First-principles data

[r2SCAN+U] monoclinic Li2CrF6 (P21/c, #14): isochoric specific heat at 298 K = 0.996 J/(g K)
[r2SCAN+U and HSE06] orthorhombic BaLa2NiO5 (Immm, #71): strongest infrared line = 252 cm-1, strongest infrared line's intensity = 1585 km/mol, total infrared intensity = 7266 km/mol, highest polar longitudinal frequency = 681 cm-1
[r2SCAN+SOC] trigonal CsAl(SO4)2 (P-3m1, #164), p-type carriers: Seebeck coefficient at 600 K (doping 1e+18 per cm³) = 843 μV/K, Seebeck coefficient at 600 K (doping 1e+19 per cm³) = 645 μV/K, Seebeck coefficient at 600 K (doping 1e+20 per cm³) = 446 μV/K, Seebeck coefficient at 600 K (doping 1e+21 per cm³) = 247 μV/K
[r2SCAN meta-GGA] tetragonal Hf2Si (I4/mcm, #140): vibrational free energy (50 K) = 35 meV/atom, vibrational free energy (100 K) = 32 meV/atom, vibrational free energy (200 K) = 15 meV/atom, vibrational free energy (298 K) = -13 meV/atom, vibrational free energy (600 K) = -139 meV/atom, vibrational free energy (1000 K) = -366 meV/atom